Ca4PSbO [No. 107]; DFT (PBEsol) (remark: doubtful); static relative permittivity 24
Co2Zr [No. 227], Co_Zr (q = 0) defect, simulation box of 24 atoms; DFT (LDA); density of states N(E) averaged over approximately E_F ± 0.4 eV 1.406 states/eV per atom; spin polarization around the Fermi energy -11.25 %; total spin magnetic moment of the cell 2.695 Bohr magnetons; maximum site-projected spin moment 0.805 Bohr magnetons
Al3Ta2Sc2 [No. 65]; DFT (PBE); density of states N(E) averaged over approximately E_F ± 0.4 eV 0.551 states/eV per atom
ordered Ge0.125Si0.875 [No. 146], Ge_i (q = 0) defect, simulation box of 32 atoms; r2SCAN+rVV10; density of states N(E) averaged over approximately E_F ± 0.4 eV 0.191 states/eV per atom
ordered Hf0.5Ti0.5O2 [No. 18], V_O (q = 0) defect (next to 2 Hf and 1 Ti), 24-atom host supercell, chemical potentials taken from the elemental phases; DFT (PBEsol); defect formation energy 6.2 eV
NbHf3O8 [No. 25], V_O (q = 0) defect (site 6 of 6), 24-atom host supercell, chemical potentials taken from the elemental phases; MACE-MPA-0 (machine-learned potential); defect formation energy 6.7 eV
IrPtSi2, (100) film, about 7 Å thick (on the ordered crystal's own axes), with Ni for the outermost Ir; DFT (LDA); density of states N(E) averaged over approximately E_F ± 0.2 eV 0.385 states/eV per atom
WTe2, Sc_W defect in a sheet, 1-in-12 replacement; DFT (PBE); calculated largest E_g near the Fermi energy 0.620 eV; calculated gap between the highest occupied and lowest unoccupied levels 0.000 eV
bcc Fe [No. 229], Mo_Fe defect, 1-in-32 replacement; DFT (PBE) (remark: doubtful); a-axis length 2.846 Å; ⟨d_NN⟩ (dopant site, 8-fold coordination) 2.495 Å; relative variation of the volume per atom 1.590 %
zinc-blende CuCl [No. 216]; DFT (PBEsol); formation energy from the elements -0.4 eV atom⁻¹; vs experimental value: formation enthalpy = -134.7 kJ/mol (zincblende, 298 K)
NbP(110) surface [No. 109], 5.9 Å thick film; DFT (r2SCAN); workfunction 3.8 eV
NbTi2N3 [No. 2], V_Nb (q = 0) defect, 24-atom host supercell, chemical potentials taken from the elemental phases; WC (remark: doubtful: it includes the strain energy of another functional's geometry); defect formation energy 1.6 eV